Simulation summary

## BeCo2O4 (Pnma)
r2SCAN+U+rVV10 results
share of the heat-carrying phonons' scattering that is by four-phonon collisions at 300 K by the Boltzmann equation in r2SCAN+U: 1.0 %
free path beyond which half of the heat is carried at 300 K by the Boltzmann equation in r2SCAN+U: 155.8 nm
mean lattice thermal conductivity with one isotope of each element at 300 K by the Boltzmann equation in r2SCAN+U: 84.47 W/(m K)

## NaCl-type SnAs
DFT (r2SCAN) results
density: 6.77 g/cm³
energy above competing phases: 29 meV/atom
cohesive energy: 3.11 eV/atom
states at Fermi level: 0.31 per eV per atom

## BaVO3 (P63/mmc)
DFT (PBEsol) results
shear modulus: 72 GPa
Young's modulus: 182 GPa

## GaGe6Sb (I-42m)
hybrid DFT (HSE06) results
calculated band gap: 0.36 eV